Computed values

Formula & Symmetry & Case & Theory & Remark & Result \\
\hline
alpha-quartz SiO2 & P3221 & Be on Si's site, net spin 0 μB at charge 0 and 1 μB at charge -1 & HSE06 hybrid DFT & the spin is unsure; a lower electronic state was found; one vibration describes it poorly; such barriers missed their lab check, and real ones can be far lower & classical hole trapping barrier from configuration-coordinate potential energy curves, defect charge -1 before capture 0.02 eV \\
reduced-density amorphous InGaZnO$_4$ (ρ = 4.75 g cm⁻³) & - & O atom (neighbours Zn at 1.80 Å (which has 3 O), Zn at 1.84 Å (3 O), In at 2.13 Å (6 O); 3.55 Å from the defect) at an O vacancy holding one H (charge +1; as H on metal; the missing O was bonded to 2 In and 1 Zn; nearest metals In at 1.7 Å, In at 2.4 Å, Ga at 3.1 Å, Zn at 3.3 Å and In at 3.6 Å) & LAK on r²SCAN geometries & such values missed their lab check; a learned potential made the glass & ¹⁷O quadrupole coupling constant (C_Q) 3.61 MHz; EFG asymmetry parameter η 0.60 \\